{"formula": "fluorinated m-HfO2(001) with 7.6 bridging F/nm²", "case": "surface Hf atom (bonded to 4 O and 2 F, and to O of the adsorbate; 0.9 Å below the adsorbate-free surface's top heavy atom) beside intact adsorbed MoO2Cl2, adsorbed at a surface density of 0.95 × 10¹⁴ per cm²", "xc": "HSE06 ΔSCF on r²SCAN+rVV10 geometries", "remark": "its lab check passed, but had no case like this; one of several forms of this termination; the surface is metastable, as it has a lower form; partly dissociated, with a bond stretched by over 18%; its calibration, in a metal, may not carry over; less sure for a transition metal in a compound", "BE(Hf 4f7/2) relative to E_vac of the surface prior to adsorption (single-line experimental calibration) [eV]": 22.69}